First-principles data

Compound, System, Method, Remark, Result
α-cristobalite SiO2(101) surface with 4.9 single silanol groups per nm², "band of the antisymmetric C-H stretch of CH3 bonded to N (the higher in wavenumber of 2 such; 6 modes per cell) at the reacting site after the step La-O-H* + Hf(NMe2)4 → La-O-Hf(NMe2)3* + HNMe2 (earlier: LaCp3 binds at O-H and loses Cp as CpH, then H2O replaces the grafted group's Cp with OH, releasing CpH (twice)), 1.6 nm² supercell", rev-vdW-DF2, "such values missed their lab check in r2SCAN+rVV10; other bonds also changed, which the equation doesn't show; the product may have lower forms", harmonic wavenumber (intensity-weighted mean) 2962 cm-1
gas-phase abstraction reaction of Ga(C2H5)3 with NH2 to give Ga(CH3CH)(C2H5)2 and NH3, -, transition-state theory with Eckart tunneling on r2SCAN-D4//ωB97X-D3(BJ), "overstated, as the saddle lies below the reactants", "log10 of the rate constant in cm³ molecule⁻¹ s⁻¹ (100 °C, high-pressure limit) -9.4; log10 of the rate constant in cm³ molecule⁻¹ s⁻¹ (200 °C, high-pressure limit) -9.9; log10 of the rate constant in cm³ molecule⁻¹ s⁻¹ (300 °C, high-pressure limit) -10.4; log10 of the rate constant in cm³ molecule⁻¹ s⁻¹ (400 °C, high-pressure limit) -10.7"
a-In-Zn-O (cation ratio In:Zn = 1:2), "Zn atom (bonded to 4 O; 2.43 Å from the defect) at interstitial H (charge -1; as a hydroxyl; nearest metals Zn at 2.4 Å, Zn at 2.4 Å, Zn at 2.4 Å, Zn at 2.4 Å and In at 2.5 Å)", HSE06 on r2SCAN geometries, "such values missed their lab check; a learned potential made the glass; it may ionize in a larger cell; metals trap two of the electrons, and in HSE06 such forms are almost never as stable as charge +1", quadrupole coupling C_Q of ⁶⁷Zn 22.1 MHz
adsorbed CH3CH(CH3)OH → adsorbed CH3C(CH3)OH + adsorbed H on Rh(111) bearing 2.5 Me-amd ligands per nm², "1.57 nm² cell, Me-amd: N,N'-dimethylacetamidinate", rev-vdW-DF2, this method missed its lab check on clean surfaces' barriers, activation barrier from the adsorbed reactant 1.08 eV